formula, space group, system, functional, remark, result
amorphous In-Ga oxide (In:Ga = 1:1), -, "Ga atom (bonded to 4 O; 3.44 Å from the defect) at an O vacancy holding one H (charge +1; as H on metal; the missing O was bonded to 1 In and 2 Ga; nearest metals Ga at 1.9 Å, Ga at 1.9 Å, In at 2.4 Å, In at 3.4 Å and Ga at 3.5 Å)", DFT-r2SCAN, such values missed their lab check; a learned potential made the glass, ⁷¹Ga quadrupole coupling constant (C_Q) 17.0 MHz; quadrupole asymmetry parameter η 0.30
"hydrogen-doped c-SrTiO3 (Pm-3m) (H on 2.08% of O sites, 1.0×10²¹ H atoms per cm³)", -, "neutral dopants on a regular lattice, r2SCAN cell of the dopant-free crystal, SOC off", TASK on r2SCAN geometries, not checked against measurements, "carrier group velocity at the Fermi surface divided by that of the pristine host band, corrected for the array's zone folding 0.95; spectral weight of the band crossing E_F after unfolding 98 %; H contribution to the band at the Fermi level 0.0 %; contribution of the replaced host atom to the band at the Fermi surface before doping 0.0 %"
wurtzite AlN, P63mc, "Sb on N's site, net spin 3 μB at charge +3 and 2 μB at charge +2", DFT-HSE06, the spin is unsure; such values missed their lab check, "ΔE_rel at q = +3, initial geometry q = +2 0.64 eV; Huang–Rhys factor in charge state +3, starting from the geometry of charge state +2 13; energy of the effective phonon mode at charge +3, 1D configuration coordinate for the +3/+2 transition 41 meV; ΔE_rel at q = +2, initial geometry q = +3 0.70 eV; Huang–Rhys factor in charge state +2, starting from the geometry of charge state +3 13; energy of the effective phonon mode at charge +2, 1D configuration coordinate for the +3/+2 transition 44 meV"
monoclinic HfO2, -, "complex of substitutional magnesium on the hafnium site and substitutional yttrium on the hafnium site, most favourable atomic arrangement for each defect charge", DD-r2SCAN, not checked against measurements, Ω_rel at q = 0 7.6 Å3
α-cristobalite SiO2(101) slab with 4.9 single Si–OH groups per square nanometer of surface, -, "reaction O-SiH2Me* + NH3 → O-SiHMe(NH2)* + H2 (co-reactant's ligand exchange; following O-H* + SiH3Me → O-SiH2Me* + H2; the grafted Si is bonded to one O of the surface), 1.63 nm² supercell", HSE06-D3(BJ)//r2SCAN+rVV10, -, "calculated gap between the highest occupied and lowest unoccupied levels of the unreacted thin slab (surface states included) 7.32 eV; slab HOMO energy vs. vacuum before reaction -8.61 eV; E_LUMO − E_vac of the slab before reaction -1.29 eV; calculated band gap of the thin slab at the transition state (surface states included) 5.67 eV; calculated final-state band gap E_g of the thin slab (with surface states, without any gas-phase product) 6.84 eV; slab HOMO energy vs. vacuum after reaction (any gas-phase product removed) -7.83 eV"
subsurface interstitial F under the Ru(10-11) surface, -, "1.5 F atoms/nm², most stable site 2.15 to 4.3 Å deep", RPBE on rescaled rev-vdW-DF2 geometries, "the same calculation in rev-vdW-DF2 missed its lab check on pure metals; metastable, as a structure with a displaced host atom lies lower", F absorption energy relative to gas-phase HF − ½ H2 (negative = exothermic) 5.98 eV; energy relative to the F adatom 6.26 eV
[WO2(C2H3O2)2(OH)(H2O)]⁻ in aqueous solution, -, "octahedral, singlet, ligand bound by 2 carboxyl O; ligand, in any protonation state: acetate", B3LYP-D4/C-PCM with 12 explicit outer waters, -, avg. d(W–O_carboxyl) 2.130 Å; d_avg(W=O) 1.746 Å; average W–OH bond length 1.911 Å; ⟨r(W–OH2)⟩ 2.255 Å; count of donated hydrogen bonds to outer-sphere water 2; number of hydrogen bonds accepted from outer-sphere water molecules 7
beta-Si3N4, -, "complex of substitutional carbon on the silicon site and substitutional titanium on the silicon site, net magnetization 0 μB (q = 0), 1 μB (q = -1), metastable geometry for q = 0", HISS, such values missed their lab check, "vertical photoluminescence energy for electron capture at charge 0 2.64 eV; optical ionization energy (vertical) for electron detrapping from charge -1 4.20 eV; vertical PL energy, valence band hole captured by the defect at q = -1 2.43 eV; vertical valence-band-to-defect transition energy, initial charge 0 3.99 eV"
IrSi, Pnma, "iodine trapped by the iridium vacancy, I coordinated by 6 Si and 4 Ir", r2SCAN+rVV10 on rescaled r2SCAN geometries, "not checked against measurements; the lowest interstitial has a host atom off its site, which may take a high barrier to reach; the small cell strains the interstitial, raising its energy", "binding energy of interstitial iodine to the vacancy excluding ZPE (positive for attraction) 2.14 eV; trapping energy of interstitial iodine at the vacancy (positive if trapping is favourable, including r2SCAN zero-point energy) 2.14 eV"
rhombohedral LaAlO3, R-3c, Ga on La's site, DFT-HSE06, r2SCAN misplaces the host's 4f levels; the carriers may be the host's own; a charge may not be stable; the host's gap may be too narrow, (0/+2) level relative to the valence band maximum 0.49 eV; (0/+2) level's depth below the conduction band minimum 4.98 eV
periclase (MgO), -, "substitutional palladium on the magnesium site, charge -1, spin 1/2, about D4h symmetry, nucleus: O with 5 Mg at 1.99 to 2.12 Å and 1 Pd at 2.24 Å, 2.24 Å from the atom with the most spin, mean of 4 alike", DFT-HSE06, -, integrated p spin density inside the atomic PAW sphere 0.047 electrons
diamond cubic Si, Fd-3m, "complex of antimony at a substitutional site and a monovacancy, most favourable atomic arrangement for each defect charge", DFT-HSE06, the spin is unsure, "formation energy change ΔE_form of the defect in charge state 0 for a -1.5% hydrostatic change in cell volume -91 meV; formation energy change ΔE_form of the defect in charge state 0 for a +1.5% hydrostatic change in cell volume 67 meV; change in defect formation energy at -2% biaxial strain in the (001) plane, most favorable orientation, charge state 0 -503 meV; change in defect formation energy at +2% biaxial strain in the (001) plane, most favorable orientation, charge state 0 -61 meV; change in defect formation energy at -1% strain under uniaxial stress along [110] for charge state 0, most favorable orientation -195 meV; change in defect formation energy at +1% strain under uniaxial stress along [110] for charge state 0, most favorable orientation -18 meV"